Task: estimate the DFT (LDA) result for wurtzite Al0.75Sc0.25N with La on 12.5% of the cation sites (stress-free, one quasi-random Al30Sc12La6N48 cell) (remark: the same calculation in r2SCAN+rVV10 missed its lab check).
Answer: basal-plane high-frequency permittivity ε$_{∞}$,11, 3 ∥ c 5.98 and extraordinary component of the high-frequency dielectric tensor, E ∥ c 6.16

Task: estimate the DFT-HSE06 result for HfO$_{2}$:Y,Ta (12.5 and 12.5 cat%, respectively) in the monoclinic P21/c phase (zero stress, one Hf$_{24}$Y$_{4}$Ta$_{4}$O$_{64}$ special quasirandom structure (SQS)) (remark: not checked against measurements).
Answer: theoretical energy gap (counting any defect levels) 5.0 eV

Q: What does r2SCAN+rVV10//rev-vdW-DF2 give for the reaction Ni(iPr-amd)2* → Ni(iPr-amd)* + iPr-amd* on Al/Ni-terminated NiAl(110) (iPr-amd: N,N'-diisopropylacetamidinate) (remark: this method puts whole depositions too far uphill)?
A: The reaction energy at infinite separation of the adsorbed species is -1.31 eV.

Q: What does ωB97X-D3(BJ) give for the vapor-phase oxidative addition (OA) step RhCl(CO) + SiH$_{2}$Cl$_{2}$ → Rh(SiH$_{2}$Cl)Cl$_{2}$(CO)?
A: The d(Si–Cl) of the broken bond in the product is 3.24 Å, the residual Si···Cl Mayer bond order in the product after cleavage of that bond is 0.00, the length of the new rhodium–silicon bond in the reaction product is 2.25 Å, the MBO of the newly formed Rh–Si bond in the product is 0.96, the length of the new rhodium–chlorine bond in the reaction product is 2.27 Å and the MBO of the newly formed Rh–Cl bond in the product is 0.99.

Task: estimate the B3LYP-D4/C-PCM with no outer waters result for aqueous [La(C3H2O4)(H2O)8]⁺ (capped square antiprismatic, singlet, ligand bound by 1 carboxyl O; ligand, in any protonation state: malonate).
Answer: O–H bond length for the most positively charged H 0.970 Å, ZPE correction 645.5 kJ mol⁻¹ and La coordination number 9

Task: estimate the RPBE ΔSCF on r2SCAN+rVV10 geometries result for a surface Ti atom (bonded to 8 Si, and to O of the adsorbate; level with the adsorbate-free surface's top heavy atom) beside intact adsorbed iPrOH on bare C54-phase TiSi$_{2}$(001) (surface coverage 0.64 nm⁻²) (remark: its lab check passed, but had no case like this; the thin slab distorts; the surface is metastable, as it has a lower form; its calibration, in a metal, may not carry over).
Answer: Ti 2p3/2 XPS peak position on a Fermi-referenced binding-energy scale calibrated with one measured line 454.06 eV

Task: estimate the DFT-r2SCAN result for an isolated [110] wire in vacuum, 1.53 nm in diameter, of Al1 Ir1 (Pm$\bar{3}$m, #221) (58 atoms/cell, cell formula Al$_{29}$Ir$_{29}$).
Answer: bond deficit of the ideal cut normalised to the bulk bond count (r$_{cut}$ = 3.11 Å) 18 % and fraction of undercoordinated atoms in the ideal bulk-cut structure 55 %

Q: What does DFT-r2SCAN give for an O atom (bonded to 3 In and 1 Ga; 3.56 Å from the defect) at an O vacancy (charge +2; the missing O was bonded to 1 In, 1 Ga and 2 Zn; nearest metals In at 2.4 Å, Zn at 2.4 Å, Ga at 2.6 Å, Zn at 3.0 Å and Zn at 3.2 Å) in amorphous InGaZnO$_{4}$ generated with a cooling rate of 270 K/ps (remark: not checked against measurements; a learned potential made the glass; without the cell's charged background, about 0.2 eV higher per unit of positive charge; with the core hole its sign may differ)?
A: The initial-state O 1s binding energy relative to the average for oxygen in the defect-free film is 0.20 eV and the initial-state chemical shift of the O 1s XPS binding energy from the same atom's defect-free value is 0.06 eV.

Task: estimate the optB88-vdW//rev-vdW-DF2 result for the reaction MoCp(CO)2* → MoCp(CO)* + CO* on Mo(110) (remark: this method puts whole depositions too far uphill; close to its periodic image, so may depend on the cell's size).
Answer: reaction energy at infinite separation of the adsorbed species 0.88 eV

Q: What does rev-vdW-DF2//r2SCAN+rVV10 give for the reaction O-[C4H12NSi]* + Zr(NMe2)4 → O-Zr(NMe2)3* + [C4H12NSi]NMe2 (Zr(NMe2)4 = tetrakis(dimethylamido)zirconium) at a full inhibitor layer of bis(dimethylamino)dimethylsilane (bound by SiMe2(NMe2)2 + H* → SiC4H12N* + C2H7N; 2.1 per nm²) on a-SiO$_{2}$ (4.1 OH/nm²) (A = 1.45 nm² per cell) (remark: not checked against measurements; one patch of a glass that a learned potential made; the slab has a lower form)?
A: The reaction energy from the separated reactants to the adsorbed products is 0.49 eV and the ΔE$_{r}$ for non-interacting reactants going to non-interacting products is -0.23 eV.

Task: estimate the DFT-HSE06 result for substitutional Al on an Ga site with added F near the amorphous Al$_{2}$O$_{3}$/amorphous InGaZnO$_{4}$ interface (distance from interface 1 into the amorphous InGaZnO$_{4}$: 0.4 Å) (remark: one site in one model).
Answer: total spin magnetic moment (q = +2) 1 μ_B and highest Hirshfeld atomic spin density, on O, q = +2 0.53 μ_B

Task: estimate the DD-PBE0 on HSE06 geometries result for a Cl–vacancy defect pair ($\mathrm{Cl_{O}}$–$\mathrm{V_{Al}}$) in sapphire (aluminium oxide) (charge +1, spin 1/2, about C1 symmetry, nucleus: Al with 5 O at 1.77 to 2.05 Å and 1 Cl at 2.57 Å, 4.8 Å from the atom with the most spin) (remark: the ground state is unsure; the isotropic part lacks core polarization).
Answer: isotropic hyperfine parameter a for ²⁷Al -4.74 MHz and ²⁷Al anisotropic hyperfine constant b (A∥ = a + 2b) 0.73 MHz

Task: estimate the DFT-r2SCAN result for Ga-site Fe ($\mathrm{Fe_{Ga}}$) in monoclinic gallia (ground-state structure at each charge state q) (remark: the spin is unsure; not checked against measurements).
Answer: V$_{rel}$ (q = +1, E$_{F}$ = VBM) -1.1 Å³ and relaxation volume at charge +1, Fermi level at the bottom of the conduction band 6.2 Å³

Task: estimate the r2SCAN+rVV10 result for a 2-atom Au cluster on bare NiSi(010), in the setting Pnma, whose b is the shortest axis (lowest-energy isomer located, incl. any surface reaction) (remark: this method missed its lab check; may include a change of the surface itself; it reacts with the surface, and a lower structure may well be missing; the thin slab distorts; the surface is metastable, as it has a lower form).
Answer: binding energy per atom relative to isolated adatoms (positive = bound) -0.01 eV, E$_{f}$/atom, referenced to the bulk metal -0.25 eV and E$_{bind}$ per atom, free-atom reference (positive = stable) 4.07 eV

Task: estimate the r2SCAN+rVV10 result for Mo_S in free-standing monolayer 2H-MoS$_{2}$.
Answer: most stable charge state for E$_{F}$ at midgap 0.00 e

Task: estimate the RPBE ΔSCF on r2SCAN+rVV10 geometries result for a C atom (in C2F3O; bonded to 3 F and C) of reacted CF3COOH (split into OH (on Co and Si) and C2F3O (on Co and Si)) on bare CoSi2(111), ending in a Si-Co-Si trilayer (coverage 0.91 per nm²) (remark: its lab check passed, but had no case like this; other products may be lower).
Answer: C 1s XPS peak position on a Fermi-referenced binding-energy scale calibrated with one measured line 291.01 eV

Task: estimate the DFT-r2SCAN result for Co2 Sc1 Si2 (I4/mmm, #139) (remark: not checked against measurements).
Answer: Si s contribution to the projected density of states at the Fermi level 2 %, Si p-orbital share of the PDOS at E$_{F}$ 16 % and Si d-orbital share of the PDOS at E$_{F}$ 2 %

Q: What does rev-vdW-DF2 give for an ordered monolayer of the carboxylic acid C13H26O2 (R-COOH → RCOO* + ½ H2, R = dodecyl) on clean (100) facet of TiN (remark: this kind of calculation missed its lab check)?
A: The surface coverage that minimizes the energy per molecule (out of 3.2, 3.74 and 4.48) is 4.48 molecules/nm².

Q: What does ωB97M-V//ωB97X-D3(BJ) give for the appearance of Cl⁺ from gaseous IrClBr under electron impact (co-products: IrBr + 2 e⁻) (remark: not checked against measurements)?
A: The minimum energy thermochemically required for the reaction at 0 K is 16.86 eV.

Q: What does ωB97M-V/SMD//B3LYP-D4 with 12 explicit outer waters give for aqueous [Sr(C3H2O4)(H2O)6] (square antiprismatic, singlet, ligand bound by 2 carboxyl O; ligand, in any protonation state: malonate)?
A: The intrinsic atomic orbital charge summed over the explicit outer waters is 0.00 e.

Q: What does LDA + Landauer transport give for Mn solute at the (10$\bar{1}$1)[1$\bar{2}$10] STGB in hcp Ru (taking the place of ruthenium atoms, 7.6 solute atoms per square nanometre) (remark: the same calculation in r2SCAN missed its lab check on pure metals' clean boundaries; the functionals differ widely on the added resistance; what a magnetic solute adds depends strongly on the functional; the functionals differ on the solute's moment; may not be converged; its magnetic state is unsure)?
A: The solute-induced increase in specific grain boundary resistance is 0.033 fΩ m², the Sharvin-corrected specific resistance is 0.315 fΩ m², the mean probability of electron backscattering at the interface is 33.8 % and the ballistic Landauer conductance per unit area is 1.073 ×10¹⁵ S/m².

Q: What does r2SCAN with HSE06 band edges + a polaron self-interaction correction give for Zn on Ge's site in α-quartz GeO2 (P3121) (remark: may be too deep; the host's gap may be too narrow; the carriers probably lie mostly on the host's atoms)?
A: The transition level ε(2−/−) measured from the VBM is 3.52 eV and the transition level ε(2−/−) measured down from the CBM is 1.96 eV.

Task: estimate the HSE06 on r2SCAN geometries result for an O atom (bonded to 1 In, 1 Ga and 2 Zn at 1.91 to 2.43 Å) in a-In–Ga–Zn–O with cation ratio In:Ga:Zn = 1:1:2 (quenched, defect-free, sample ID 3) (remark: such values missed their lab check; a learned potential made the glass).
Answer: ¹⁷O QCC (C_Q) 3.73 MHz

Q: What does rev-vdW-DF2 give for Rh(111) with adsorbed CF$_{3}$CHO (remark: this method missed its lab check)?
A: The energy of adsorption (negative = exothermic) is -1.24 eV and the ΔE$_{f}$ [H$_{2}$O(g)/CH$_{4}$(g)/HF(g)/H$_{2}$(g) reference] is 3.55 eV.

Task: estimate the r2SCAN ΔSCF result for an Ag–vacancy defect pair ($\mathrm{Ag_{Zn}}$–$\mathrm{V_{O}}$) in wurtzite zinc monoxide (P6$_{3}$mc, #186) (charge -1, atom: Ag with 3 O at 2.36 Å and 3 Zn at 2.55 to 2.56 Å, part of the defect) (remark: such values missed their lab check, which had only other elements).
Answer: Ag 3d core-level shift with respect to Ag_Zn in the -1 charge state 1.22 eV, initial-state Ag 3d binding-energy shift with respect to the Ag_Zn defect with charge -1 1.94 eV and Ag 3d XPS shift due to final-state effects (referenced to silver substituting for zinc in the -1 charge state) -0.72 eV

Q: What does ωB97M-V/C-PCM//B3LYP-D4 give for the aqueous cleavage of the V-O bond of VO(OH)2-OVO(OH)2 (a cluster model of V2O5) by HCl (3 further explicit waters, etchant at 1 mol/L, its parts already together, a path on which the metal first binds the new group) (remark: this method missed its lab check; the metal has fewer neighbors than in many solids, so may react far more easily than its film; the metal may hold too few waters; ωB97M-V's barriers on metals are below measured ones; forms with a further bridge, which can be much lower, were left out)?
A: The free energy of activation ΔG$_{act}$ (25 °C, max. rise from reactants or any prior minimum) is 53.5 kJ mol⁻¹ and the log10 k (Eyring, per bond, k in s⁻¹, 25 °C, 1 M preassociated etchant) is 3.4.

Task: estimate the transition-state theory on optB88-vdW//r2SCAN+rVV10 result for the reaction [C6H6N]* + TiCl4 → Cl* + [C6H6N]TiCl3 at a full inhibitor layer of aniline (bound by aniline + OH* → C6H6N* + H2O; 2.7 per nm²), less one molecule per cell, on a-TiO$_{2}$ (4.1 OH/nm²) (at a gas pressure of 10 Pa, in a 1.46 nm² simulation cell) (remark: not checked against measurements; from a constrained structure, not a true saddle; in the adsorbed product the ligand only bridges to the surface; one patch of a glass that a learned potential made; the products lie above the transition state; with estimated vibrations).
Answer: log10 of net reaction events per site per second at 150 °C, disregarding competing reactions -5.8, log10 of net reaction events per site per second at 250 °C, disregarding competing reactions -1.1 and log10 of net reaction events per site per second at 350 °C, disregarding competing reactions 2.0

Q: What does B2GP-PLYP-D3(BJ)//ωB97X-D3(BJ) give for the gas-phase dissociative electron attachment e⁻ + CrO2H(OiPr) → Cr(O)H(OiPr)⁻ + O (remark: not checked against measurements; the double hybrid and the other functionals disagree)?
A: The minimum energy thermochemically required for the reaction at 0 K is 4.87 eV.

Q: What does HSE06//r2SCAN+rVV10 give for the reaction HF(g) → F(surface) + 1/2 H2(g) on initially bare Si0.5Ge0.5(100), with buckled dimers (p(2×2)), after adsorbing 6.5 F per nm² (surface area of 1.23 nm² per cell) (remark: r2SCAN+rVV10 missed its lab check on metals; a rebuilt layer, which a real surface needn't reach; one random arrangement of the alloy)?
A: The ΔE$_{r}$ averaged over coverage from 0 to this value is -1.48 eV.

Task: estimate the HSE06 on r2SCAN+rVV10 geometries result for an unsupported (101) nanosheet comprising 2 cationic layers of t-ZrO$_{2}$ (P42/nmc) (indices referred to a 3.6 × 3.6 × 5.2 Å cell, in-plane lattice parameters optimized, as-cut areas used, clean surfaces) (remark: not checked against measurements).
Answer: bulk energy of the parent phase with respect to monoclinic P21/c bulk 95.3 meV per cation

Task: estimate the ωB97M-V/SMD//B3LYP-D4 with 12 explicit outer waters result for the acid dissociation C$_{6}$H$_{10}$NO$_{6}$⁺ ⇌ C$_{6}$H$_{9}$NO$_{6}$ + H⁺ in water (ligand, in any protonation state: nitrilotriacetate) (remark: the method's mean absolute error on like measurements is 1.1 log units; a structure keeps a stray imaginary mode).
Answer: pK_a at 25 °C 1.4 and ΔG°_rxn(25 °C) 7.8 kJ mol⁻¹

Q: What does r2SCAN+rVV10 give for the reaction Ge-H* + SiH3Cl → Ge-SiH3* + HCl on 2×1-reconstructed Ge(100) with both atoms of each dimer terminated by one H apiece (A = 1.28 nm² per cell)?
A: The H–Cl separation at the saddle point for the bond that forms is 2.03 Å, the Si–Ge separation at the saddle point for the bond that forms is 2.74 Å, the Ge–H separation at the saddle point for the bond that breaks is 1.80 Å, the Si–Cl separation at the saddle point for the bond that breaks is 3.08 Å and the lower bound on the imaginary frequency of the transition state is 302 cm-1.